With GGA-PBEsol, we obtain for NbO<sub>5</sub>Ta (#6) (-1.6% equibiaxial strain in (001)) a longest Nb–neighbour distance in the first coordination sphere of 2.257 Å and a lattice strain perpendicular to the (001) planes of 1.046 %.

With GW (G0W0@PBE), we obtain for PbFCl-type ClOY (+3.38% shear deformation between [001] and [100]) a calculated energy gap of 6.84 eV.

Calculations on beta-InSe (#194) with r2SCAN+rVV10 yield a lowest zone-center optical phonon frequency (negative if imaginary) of 17.95 cm^-1.

With DFT-LDA, we obtain for Ge<sub>3</sub>HfN<sub>8</sub>SiSn (#6) (+1.5% uniaxial deformation along [100]) (remark: doubtful: the differences between the cells may be largely numerical noise or rounding) an electron band mass of 0.27 m_e.

With MACE-MPA-0 (machine-learned potential), we obtain for BMn<sub>3</sub> (#63) a lowest zone-center optical phonon frequency (negative if imaginary) of 151.3 cm^-1.

Calculations on CrMoN2 (P4/mmm) (on the lattice of CrNbN2) with GGA-PBEsol yield a near-Fermi-level density of states (DOS, window half-width ≈ 0.2 eV) of 0.774 states/eV per atom, a mean carrier speed at the Fermi energy of 3.618 10⁵ m/s, a spin polarization near E<sub>F</sub> of 6.06 % and a maximum site-projected spin moment of 2.412 Bohr magnetons.

Calculations on Cr<sub>2</sub>N<sub>2</sub>NbW (#99) with GGA-PBE yield a formation enthalpy of -0.47 eV/atom.

With PBE+D3(BJ), we obtain for MoSe<sub>2</sub>Te<sub>2</sub>W (#187) a formation enthalpy of -0.40 eV/atom.

Calculations on hexagonal-diamond Ge (P63/mmc) (+2.4% shear strain between [11-20] and [0001]) with GFN1-xTB (tight binding) yield a lowest zone-center optical phonon frequency (negative if imaginary) of 48.97 cm^-1.

Calculations on AuGePd<sub>2</sub> (#225) with PET-OMat-S (machine-learned potential) yield a C<sub>11</sub> of 137.4 GPa, a C<sub>12</sub> of 136.9 GPa and a C<sub>44</sub> of -0.78 GPa.

With PET-OMAD-S (machine-learned potential), we obtain for ordered CdS<sub>0.25</sub>Se<sub>0.25</sub>Te<sub>0.5</sub> (Pm, No. 6) (at 0.5 GPa) an average volume per atom of 29.9 Å³ per atom.

Calculations on BiNa<sub>6</sub>Sb (#187) (-1% uniaxial deformation along [0001]) with GGA-PBEsol yield an average lateral strain of 0.075 %.